Calculated properties

When the reaction AlH3(N(CH3)3)* → AlH2(N(CH3)3)* + H* on Mo(110) precovered with 2.3 (Cp) per nm² (1.75 nm² surface supercell) is calculated with rev-vdW-DF2 (remark: this method missed its lab check on clean surfaces' barriers; the clean surface's cell may differ in width), the transition-state energy relative to that on the clean surface, both referenced to the gas phase is 0.31 eV. We ran r²SCAN+rVV10//rev-vdW-DF2 on the reaction N2O* → N2* + O* on Rh(111) precovered with 2.5 Me-amd per nm² (1.57 nm² cell, Me-amd: N,N'-dimethylacetamidinate) (remark: the same calculation in rev-vdW-DF2 missed its lab check on clean surfaces' barriers; the slab's lower magnetic state isn't used; the clean surface's cell may differ in width) and found that its transition-state energy relative to that on the clean surface, both referenced to the gas phase is -0.50 eV. When the reaction Ru(EtCp)(dmpd)* → Ru(EtCp)* + dmpd* on Ru(10-15) precovered with 1.2 (EtCp) per nm² (1.69 nm² cell, dmpd: 2,4-dimethylpentadienyl) is calculated with RPBE//rev-vdW-DF2 (remark: the clean surface was searched harder than the layer), the transition-state energy relative to that on the clean surface, both referenced to the gas phase is 0.78 eV. When the reaction Ir(C2H4)2(Cp)* → Ir(C2H4)(Cp)* + C2H4* on Ir(211) precovered with 5.5 H per nm² (1.82 nm² surface supercell) is calculated with optB88-vdW//rev-vdW-DF2 (remark: the same calculation in rev-vdW-DF2 missed its lab check on clean surfaces' barriers; the clean surface was searched harder than the layer; the clean surface's value is doubtful), the transition-state energy relative to that on the clean surface, both referenced to the gas phase is 1.92 eV. We ran rev-vdW-DF2 on the reaction SiHCl3* → SiCl3* + H* on Co/Si-terminated CoSi(100) precovered with 1.3 iPr-amd per nm² (1.56 nm² cell, iPr-amd: N,N'-diisopropylacetamidinate) (remark: this method missed its lab check on clean surfaces' barriers; it binds differently on the clean surface; the clean surface's cell may differ in width; the clean surface's value is doubtful) and found that its transition-state energy relative to that on the clean surface, both referenced to the gas phase is 1.12 eV. We ran RPBE//rev-vdW-DF2 on the reaction SiH4* + Br* → SiH3* + HBr* on Si-terminated tetragonal WSi2(112) precovered with 6.4 Br per nm² (1.24 nm² cell) (remark: the layer has a lower arrangement that the search missed; the barrier may be too high, as the path starts above the reactants' lowest state; the surface itself rearranges; the layer rearranges into a higher form than its reference, and a lower one may exist) and found that its transition-state energy relative to that on the clean surface, both referenced to the gas phase is 2.50 eV. We ran rev-vdW-DF2 on the reaction SiH2Cl2* → SiH2Cl* + Cl* on Si-terminated CoSi2(111) precovered with 9.0 Cl per nm² (1.12 nm² cell) (remark: this method missed its lab check on clean surfaces' barriers; the barrier may be too high, as the path starts above the reactants' lowest state; may include a further rebuilding of the surface; the clean surface was searched harder than the layer; it binds differently on the clean surface) and found that its transition-state energy relative to that on the clean surface, both referenced to the gas phase is 2.62 eV. When the reaction AlH(CH3)2* → AlH(CH3)* + CH3* on Al-terminated RuAl(100) precovered with 11.2 CO per nm² (1.07 nm² cell) is calculated with optB88-vdW//rev-vdW-DF2 (remark: the same calculation in rev-vdW-DF2 missed its lab check on clean surfaces' barriers; the layer rearranges into a higher form than its reference, and a lower one may exist; the barrier may be too low, as DFT didn't follow the whole path; it binds differently on the clean surface), the transition-state energy relative to that on the clean surface, both referenced to the gas phase is 3.00 eV.